At the DFT-r2SCAN level, O-vacancy defect near the interface between HfO₂ and Ge(001) (1.2 Å into the amorphous HfO2 from interface 1, the upper (001) face of Ge against HfO2, at a site bonded to 1 Ge + 1 Hf, Fermi level at the VBM of Ge, against O2 molecules) (remark: one site in one model; not checked against measurements) shows a ΔHf (q = 0) of 2.94 eV.

At the HISS level, a Si dangling bond (backed by two Si and one Ge) near the interface of HfO2/SiO2 on Si0.75Ge0.25(001) strained to Si (0.4 Å into the Si0.75Ge0.25 from interface 1, the upper (001) face of Si0.75Ge0.25 against SiO2, total charge 0, reaction: Si-H + H′2 → Si-H′ + HH′) (remark: one path at one site in one model; more than one step, with one saddle converged; the same calculation in HSE06 missed its lab check) shows a transition-state energy relative to the isolated neutral passivated site and gas-phase H₂ of 2.86 eV.

At the HSE06 ΔSCF on r²SCAN+rVV10 geometries level, a surface O atom (bonded to 3 Al, and to Hf of the adsorbate; 1.8 Å below the adsorbate-free surface's top heavy atom) beside intact adsorbed Hf(OEt)4 on non-crystalline Al₂O₃ carrying 7.2 OH per nm² of surface (surface coverage 0.45 nm⁻²) (remark: its lab check passed, but had no case like this; one small patch, and a learned potential made the glass; the surface is metastable, as it has a lower form; a bond of the surface opens) shows an EB(O 1s) (adsorbate-free surface E_vac = 0, calibrated to one experimental line) of 535.63 eV and a ΔBE(O 1s) vs. the substrate peak of -0.36 eV.

According to r²SCAN+rVV10//rev-vdW-DF2, the loss of one O atom from adsorbed RhO(CH₂CHCH₂) to the Rh(100) surface, leaving Rh(CH₂CHCH₂)* and O* (remark: this method puts whole depositions too far uphill) has a ΔrE for separately adsorbed species of 0.00 eV.

At the DFT-HSE06 level, a lithium interstitial defect in triclinic Ge₄SSe₃ [P1̄, no. 2] (ordered alloy) (remark: a lower state may be missing; this method missed its lab check) shows a most positive stable charge state of 1 e and a q_min (lowest stable charge state) of 0.00 e.

At the one-shot HSE06 on r²SCAN+rVV10 orbitals and geometries level, a substrate-free Hf₀.₅Zr₀.₅O₂ film 6 cation layers thick, cut parallel to the (101) plane of the tetragonal P42/nmc crystal (indexed on a 3.6 × 3.6 × 5.2 Å cell, Hf and Zr in alternate planes, with 2 H2O taken up on each face, doped with 2 N for O and 1 O vacancy per 45 Å² cell, dopants in the middle layers) (remark: not checked against measurements) shows a N dopant formation energy with NH₃ as the source and H₂O as the sink of 2.455 eV per N.

At the DFT-r2SCAN level, monolayer TiOF₂ in the NbOI₂ structure (optimized from a polar starting geometry) (remark: not checked against measurements; the polar form is unstable; another form is lower than the polar one) shows a VB edge position relative to E_vac on the upper side of -8.445 eV and an E_CBM − E_vac (top side) of -5.081 eV.

At the r²SCAN+rVV10 level, initially bare NbN(100), after replacing 2.6 N per nm² by 3 Cl each (0.78 nm² cell) shows a number of severed backbonds in the slab cell of 0.

According to ωB97M-V/SMD//B3LYP-D4, the second transition state in the aqueous cleavage of the Si-O bond of SiF3-OSi(OH)3 (a cluster model of SiO2) by H3PO4 (no further explicit waters, etchant at 1 mol/L, associative path; at this point: H transfer) has a WBI(Si–O_leaving) of 0.47, a charge of the central Si in Knizia's intrinsic atomic orbital scheme of 2.05 e and a partial charge on the leaving oxygen from intrinsic atomic orbital analysis of -0.92 e.

At the HSE06 on r²SCAN+rVV10 geometries level, rock-salt AlN co-doped with 12.5 at.% Be and 12.5 at.% Sn (cation basis) (relaxed lattice parameters and positions (zero stress), one Al₃₆Be₆Sn₆N₄₈ SQS, no configurational averaging) (remark: not checked against measurements) shows a ΔEv relative to wurtzite (anion alignment) of 0.10 eV and a lowest unoccupied level relative to that of the wurtzite phase, aligned at the anions of 1.24 eV.

At the LAK with a full core hole on r²SCAN geometries level, an O atom (neighbours In at 2.04 Å (which has 5 O), In at 2.15 Å (6 O), In at 2.31 Å (6 O)) in amorphous indium-gallium oxide (2:1 In:Ga) (defect-free, melt-quenched sample 3, broadened by 1 eV, energy scale aligned to the experimental peak of ZnO) (remark: such values missed their lab check; a learned potential made the glass) shows an O K-edge XANES onset energy at σ = 0.25 Mb of 530.85 eV, a spectral centroid Ec of the oxygen K-edge absorption in the range 528 to 548 eV of 538.18 eV, an O K-edge XAS peak position (1st of 3 peaks) of 532.9 eV, an O K-edge NEXAFS peak energy (2nd peak out of 3) of 536.5 eV and an energy of the 3rd of 3 peaks in the O K-edge XAS spectrum of 539.3 eV.

According to LAK on r²SCAN geometries, an O atom (bonded to 2 Ga and 2 Zn at 1.91 to 2.24 Å) in amorphous gallium-zinc oxide (1:2 Ga:Zn) (defect-free, melt-quenched sample 7) (remark: such values missed their lab check; a learned potential made the glass; the sign means little, as η is near 1) has an electric quadrupole coupling constant C_Q of the O-17 nucleus of -3.59 MHz.

According to optB88-vdW//rev-vdW-DF2, the reaction Cu(C2H4)* → Cu* + C2H4* on Al/Cu-terminated θ-CuAl2(101) (remark: this method puts whole depositions too far uphill) has a ΔrE for separately adsorbed species of 0.00 eV.

At the DFT-HSE06 level, interstitial P in zinc-blende AlAs [F-43m] (with the pure elements as reservoirs) (remark: a lower state may be missing; the guest may have taken a host atom's site; not checked against measurements) shows a defect formation energy at the valence band maximum (q = +3) of 2.18 eV.

According to DFT-r2SCAN, an H atom (neighbours Zn at 1.80 Å (which has 3 O), Zn at 1.81 Å (3 O), Zn at 1.89 Å (3 O); nearest O at 2.76 and 2.81 Å) at an O vacancy holding two H (charge +2; as one H on metal and a hydroxyl; the missing O was bonded to 4 Zn; nearest metals Zn at 1.7 Å, Zn at 2.0 Å, Zn at 2.2 Å, Zn at 2.6 Å and In at 3.1 Å) in amorphous indium-zinc oxide (1:5 In:Zn) (remark: such values missed their lab check, which had only other elements; a learned potential made the glass; includes a lasting rearrangement of the glass) has a ²H quadrupole coupling constant C_Q of -0.031 MHz and an EFG tensor asymmetry of 0.31.

According to r²SCAN with half a core hole, an O atom (neighbours Ga at 1.91 Å (which has 5 O), Zn at 1.97 Å (4 O), Zn at 2.01 Å (5 O), Zn at 2.06 Å (4 O)) in a-InGaZnO (In:Ga:Zn = 2:1:2) (defect-free, melt-quenched sample 5, broadened by 1 eV, energy scale aligned to the experimental peak of ZnO) (remark: not checked against measurements; a learned potential made the glass) has an absolute height of the 1st of 3 peaks in the oxygen K-edge absorption spectrum of 1.10 Mb, an O K-edge absorption cross section at the 2nd of 3 peaks of 0.88 Mb and an oxygen K-edge X-ray absorption cross section at peak 3 of 3 of 0.65 Mb.

According to DFT-r2SCAN, a defect pair of a substitutional scandium impurity at the aluminum site and a nitrogen interstitial in AlN (charge +1, Cs symmetry, atom: the defect's N, with 1 N, 1 Al and 1 Sc as neighbours) has a highest local vibrational mode (LVM) frequency with only this atom allowed to move of 1207 cm⁻¹, an Einstein wavenumber along the intermediate principal axis (all other atoms fixed) of 520 cm⁻¹ and a lowest principal Einstein frequency of the atom with the rest of the lattice held fixed of 162 cm⁻¹.

At the DD-r²SCAN level, a vacancy of F next to a vacancy of F in CaF2 [Fm-3m] (in its lowest form at each charge) (remark: not checked against measurements) shows an algebraically smallest eigenvalue of Pij, the elastic dipole tensor, in the 0 charge state (positive if the crystal expands) of 0.4 eV, an intermediate eigenvalue of the elastic dipole tensor in charge state 0 (positive for lattice expansion) of 1.8 eV and a largest principal value of the elastic dipole tensor in charge state 0 (positive for lattice expansion) of 3.0 eV.

At the r²SCAN molecular dynamics level, a recoiling O atom in InGaZnO4 (layered, Ga/Zn-ordered structure, axes b < a < c, bonded to 2 Ga and 2 Zn, 182-atom cell at 0 K, kicked along [0.08 1 0.03], 40° from pointing at a bonded neighbour, on a line that passes 0.6 Å from the O atom 3.2 Å ahead, one trajectory after a recoil of 17.2 eV) (remark: may be off, as a trajectory didn't conserve energy well; may depend on the k-points and the cell's size) shows an excess potential energy over the defect-free crystal at t = 312.66 fs of 10.41 eV and an excess potential energy over the defect-free crystal at t = 470.16 fs of 9.26 eV.

According to RPBE, Ni substituting for Si at the (113) twin boundary in C54 TiSi₂ (1.4 nm⁻² solute, setting a < b < c) (remark: not checked against measurements) has a segregation energy from the same sort of site in bulk TiSi₂ (negative if bound) at the most stable site of -1.97 eV.

At the r²SCAN + T-matrix and Boltzmann transport level, a substitutional boron impurity at the oxygen site in bixbyite In₂O₃ [Ia3̄, no. 206] (q = +5, B relaxed off-site to a vacancy–interstitial-like geometry, no electron–phonon scattering, defect density 1e20 cm⁻³) (remark: this method missed its lab check on dopants that give free carriers; the defect's scattering is probably a little low) shows a mean defect-induced phonon scattering rate at 0.5 THz of 0.36 ns⁻¹, a mean defect-induced phonon scattering rate at 1 THz of 6.0 ns⁻¹, a mean defect-induced phonon scattering rate at 1.5 THz of 34 ns⁻¹, a mean defect-induced phonon scattering rate at 2 THz of 130 ns⁻¹, a mean defect-induced phonon scattering rate at 3 THz of 200 ns⁻¹ and a mean defect-induced phonon scattering rate at 4 THz of 180 ns⁻¹.

At the LC-ωPBE-D3(BJ)/SMD//B3LYP-D4 level, H₂SO₄-mediated In–O bond scission in the In₂O₃ model cluster In(OH)₂(H₂O)-OIn(OH)₂(H₂O) in water (microsolvated by 3 additional waters, etchant at 1 mol L⁻¹ with its components already associated, alternative to the lowest-energy path found, new group first adds to the metal) (remark: this method missed its lab check; the metal has fewer neighbors than in many solids, so may react far more easily than its film; the metal may hold too few waters; ωB97M-V's barriers on metals are below measured ones; forms with a further bridge, which can be much lower, were left out) shows a ΔG‡(25 °C, largest rise from reactants or any earlier minimum) of 55.3 kJ/mol.

According to DFT-r2SCAN, C on Si's site next to P on Si's site in 3C-SiC [F-43m] (3C polytype, charge +1, Cs symmetry, local vibrational mode: the 4th highest of 6, mostly of atoms other than the defect's C and P, in a phonon gap) has a fraction of the mode's kinetic energy on a C atom 1.81 Å from the defect's P atom (smaller fraction of 2 such atoms) of 0.02.

At the DFT-r2SCAN level, a recoil event initiated on the aluminum sublattice of AlF₃ (α-AlF₃, CN = 6 (F), 176 atoms, 0 K, knock-on ~3° from [112̄0], 38° from the closest bond, miss distance 0.2 Å to the Al atom 4.8 Å in front, one MD run with 61.6 eV PKA energy) (remark: not checked against measurements) shows a trajectory maximum of E_pot − E_pot(perfect crystal) of 41.34 eV.